DFT results

When a (0001)-oriented slab of Cu3 Mg3 Y1 (about 9 Å thick (on the ordered crystal's own axes), with Cd for the outermost Mg) is calculated with HSE12s, the density of states within about 0.2 eV of the Fermi level is 0.470 states/eV per atom.

We ran PBEsol on the Cu1 Ni1 Si1 Sr1(11-20) surface [No. 160] (8.1 Å film) and found that its density of states within about 0.2 eV of the Fermi level is 0.619 states/eV per atom.